DFT results

SrCa3Se4 (P-3m1)
functional: r2SCAN+rVV10
magnetic moment per atom: 0.00 μB per atom

CdIn15O24 (R-3)
functional: DFT (r2SCAN)
remark: the magnetic order is undecided
magnetic moment per atom: 0.03 μB per atom

Ta3NbGa2C (Fd-3m)
functional: DFT (r2SCAN)
magnetic moment per atom: 0.00 μB per atom

Cs2Hg3C22 (P2/m)
functional: DFT (r2SCAN)
magnetic moment per atom: 0.00 μB per atom

TaGaAs (C2/m)
functional: DFT (r2SCAN)
magnetic moment per atom: 0.00 μB per atom

KAg3Zn2Cl8 (P2_1/m)
functional: DFT (r2SCAN)
magnetic moment per atom: 0.00 μB per atom

Sr3SnNb8O24 (C2)
functional: DFT (r2SCAN)
magnetic moment per atom: 0.00 μB per atom

RhAuZn (P4/nmm)
functional: DFT (r2SCAN)
remark: the magnetic order is undecided
magnetic moment per atom: 0.18 μB per atom

TbYPt6 (Fm-3m)
functional: r2SCAN+rVV10
remark: 4f moments left out
magnetic moment per atom: 0.00 μB per atom

Ta2Nb11Te26 (C2/c)
functional: r2SCAN+D4
magnetic moment per atom: 0.00 μB per atom

Os3Ir (Pmmn)
functional: DFT (r2SCAN)
magnetic moment per atom: 0.00 μB per atom

Co3RhSn4 (P-62m)
functional: DFT (r2SCAN)
magnetic moment per atom: 0.00 μB per atom

LiMo2Al2B2 (Cmmm)
functional: DFT (r2SCAN)
magnetic moment per atom: 0.00 μB per atom

VFe3B4 (P2_1/m)
functional: DFT (r2SCAN)
remark: the magnetic order is undecided
magnetic moment per atom: 0.81 μB per atom

MgHfN2 (P3m1)
functional: DFT (r2SCAN)
magnetic moment per atom: 0.00 μB per atom

1T-zirconium ditelluride
functional: r2SCAN+rVV10
magnetic moment per atom: 0.00 μB per atom

AgCuGa2O4 (P-6m2)
functional: hybrid DFT (HSE06)
magnetic moment per atom: 0.00 μB per atom

MnB4 (Pnnm)
functional: DFT (r2SCAN)
magnetic moment per atom: 0.00 μB per atom

CsOs16Si14Sb2 (P4/mmm)
functional: DFT (r2SCAN)
magnetic moment per atom: 0.00 μB per atom

Zn2Ti3O8 (P6_3mc)
functional: hybrid DFT (HSE06)
magnetic moment per atom: 0.00 μB per atom

TlAuSe (Cmcm)
functional: DFT (r2SCAN)
magnetic moment per atom: 0.00 μB per atom

Sr2YCu3O7 (Pmmm)
functional: DFT (r2SCAN)
magnetic moment per atom: 0.00 μB per atom

SrAcMgAsO6 (P4_2/mmc)
functional: DFT (r2SCAN)
magnetic moment per atom: 0.00 μB per atom

TlScW2O8 (C2/c)
functional: DFT (r2SCAN)
magnetic moment per atom: 0.00 μB per atom